Simulation summary

Q: What does r²SCAN+rVV10 give for an orthorhombic PtSi(011)/tetragonal MoSi$_2$(101) junction?
A: The ideal work of separation is 2.51 J/m2, the shortest interatomic distance across the interface is 2.23 Å and the V$_{CPD}$ is -0.0988 eV.

Task: estimate the r²SCAN+rVV10 result for a tetragonal WSi$_2$(001)/cubic TiC(100) junction.
Answer: ideal work of separation 2.51 J/m2, shortest interatomic distance across the interface 1.89 Å and V$_{CPD}$ 0.0488 eV

Q: What does r²SCAN+rVV10 give for a cubic GaP(110)/monoclinic Y$_2$Si$_2$O$_7$(110) junction?
A: The ideal work of separation is 0.614 J/m2, the shortest interatomic distance across the interface is 2.05 Å and the interface dipole barrier is 0.941 eV.

Task: estimate the r²SCAN+rVV10 result for a NaCl-type TbAs(100)/fcc Ni(111) junction.
Answer: ideal work of separation 2.47 J/m2, shortest interatomic distance across the interface 2.39 Å and V$_{CPD}$ -1.00 eV

Task: estimate the r²SCAN+rVV10 result for a body-centered cubic Li(110)/hexagonal Zr(10$\bar{1}$0) junction, coincidence cell 4.
Answer: ideal work of separation 1.88 J/m2, shortest interatomic distance across the interface 2.99 Å and V$_{CPD}$ -0.472 eV

Task: estimate the r²SCAN+rVV10 result for R-3m RbYS2(10-14) on P-4m2 Si3Ge(210) [diamond structure (310)].
Answer: ideal work of separation 0.818 J/m2, shortest interatomic distance across the interface 2.21 Å and interface dipole barrier -1.25 eV

Task: estimate the r²SCAN+rVV10 result for Ag(001) on ZnWO4(010) (wolframite structure) (remark: this method failed a lab check: a work of adhesion's change between two substrates).
Answer: ideal work of separation 0.680 J/m2, work of adhesion (limited to the metal's work of cohesion) 0.684 J/m2 and Young contact angle θ$_Y$ 118 deg

Q: What does r²SCAN+rVV10 give for a rhombohedral Sb(0001)/bct In(101) junction?
A: The ideal work of separation is 0.595 J/m2, the shortest interatomic distance across the interface is 3.04 Å and the V$_{CPD}$ is 0.383 eV.

Task: estimate the r²SCAN+rVV10 result for a hexagonal BaAgP(0001)/monoclinic BiO$_2$(111) junction.
Answer: ideal work of separation 1.77 J/m2, shortest interatomic distance across the interface 2.50 Å and interface dipole barrier -4.91 eV

Q: What does r²SCAN+rVV10 give for a cubic Xe(100)/chalcopyrite-type CuPN$_2$(101) junction?
A: The ideal work of separation is 0.350 J/m2, the shortest interatomic distance across the interface is 2.65 Å and the interface dipole barrier is -0.967 eV.

Task: estimate the r²SCAN+rVV10 result for a hexagonal ZnO(10$\bar{1}$0)/orthorhombic BaCO$_3$(001) junction.
Answer: ideal work of separation 1.12 J/m2, shortest interatomic distance across the interface 2.13 Å and interface dipole barrier 3.30 eV

Task: estimate the r²SCAN+rVV10 result for a hexagonal Ru(10$\bar{1}$0)/cubic MgSe(100) junction (remark: this method failed a lab check: work of separation).
Answer: ideal work of separation 1.60 J/m2

Q: What does r²SCAN+rVV10 give for Im-3m Nb(110) on P41212 MgAs4(100) (remark: this method failed a lab check: work of separation)?
A: The ideal work of separation is 2.86 J/m2.

Task: estimate the r²SCAN+rVV10 result for P63/mmc Hf2S(0001) on Fm-3m SrTe(100), fit 2 (remark: this method failed a lab check: work of separation).
Answer: ideal work of separation 1.13 J/m2

Q: What does r²SCAN+rVV10 give for an orthorhombic BaMgF$_4$(010)/tetragonal CuInS$_2$(101) junction?
A: The ideal work of separation is 0.292 J/m2, the shortest interatomic distance across the interface is 2.24 Å and the interface dipole barrier is -0.460 eV.

Task: estimate the r²SCAN+rVV10 result for a face-centered cubic Pt(100)/tetragonal Zr$_5$Te$_4$(110) junction.
Answer: ideal work of separation 2.80 J/m2, shortest interatomic distance across the interface 2.52 Å and V$_{CPD}$ 2.22 eV

Task: estimate the r²SCAN+rVV10 result for a cubic ScAl$_3$(100)/rhombohedral GeTe(11$\bar{2}$0) junction (remark: this method failed a lab check: work of separation).
Answer: ideal work of separation 1.36 J/m2

Q: What does r²SCAN+rVV10 give for I4/m Nb5Te4(110) on Fm-3m Al(111)?
A: The ideal work of separation is 0.912 J/m2, the shortest interatomic distance across the interface is 2.82 Å and the V$_{CPD}$ is -0.0567 eV.

Task: estimate the r²SCAN+rVV10 result for P63/mmc Lu(0001) on Pm-3n V3Ge(111).
Answer: ideal work of separation 3.43 J/m2, shortest interatomic distance across the interface 2.70 Å and V$_{CPD}$ -0.251 eV

Task: estimate the r²SCAN+rVV10 result for a body-centered cubic Nb(110)/orthorhombic OsP$_2$(101) junction, coincidence cell 2 (remark: this method failed a lab check: work of separation).
Answer: ideal work of separation 4.46 J/m2

Q: What does r²SCAN+rVV10 give for Fd-3m La2Zr2O7(110) on F-43m LuNiSb(110)?
A: The ideal work of separation is 1.00 J/m2, the shortest interatomic distance across the interface is 2.01 Å and the interface dipole barrier is -1.21 eV.

Q: What does r²SCAN+rVV10 give for a face-centered cubic Pb(100)/orthorhombic CrB(010) junction?
A: The ideal work of separation is 2.64 J/m2, the shortest interatomic distance across the interface is 2.64 Å and the V$_{CPD}$ is -0.414 eV.

Task: estimate the r²SCAN+rVV10 result for a hexagonal MoTe$_2$(0001)/rhombohedral RbLaO$_2$(0001) junction.
Answer: ideal work of separation 0.323 J/m2, shortest interatomic distance across the interface 3.84 Å and interface dipole barrier 2.69 eV

Task: estimate the r²SCAN+rVV10 result for a hexagonal LaGa$_2$(10$\bar{1}$2)/anti-ThCr2Si2-type Gd$_2$BiO$_2$(001) junction.
Answer: ideal work of separation 2.01 J/m2, shortest interatomic distance across the interface 2.76 Å and V$_{CPD}$ -2.39 eV